Computed values

| compound | symmetry | theory | E$_{coh}$/V (DMC) [eV/Å³] |
|---|---|---|---|
| Mg$_7$Al$_{22}$O$_{40}$ | No. 8 | derived from r²SCAN and from diffusion Monte Carlo on cohesion (with LDA's fixed nodes) | 0.656 |
| YB$_5$O$_9$ (yttrium pentaborate) | No. 14 | derived from r²SCAN and from diffusion Monte Carlo on cohesion (with LDA's fixed nodes) | 0.736 |
| MgZr(BO$_3$)$_2$ | No. 148 | derived from r²SCAN and from diffusion Monte Carlo on cohesion (with LDA's fixed nodes) | 0.681 |
| MgB$_4$ (magnesium tetraboride) | No. 62 | derived from r²SCAN and from diffusion Monte Carlo on cohesion (with LDA's fixed nodes) | 0.592 |
| cubic Y2O3 | Ia-3 | derived from r²SCAN and from diffusion Monte Carlo on cohesion (with LDA's fixed nodes) | 0.491 |
| ScAlCO | P63mc | derived from r²SCAN and from diffusion Monte Carlo on cohesion (with LDA's fixed nodes) | 0.554 |
| B$_6$O (boron suboxide) | No. 166 | derived from r²SCAN and from diffusion Monte Carlo on cohesion (with LDA's fixed nodes) | 0.859 |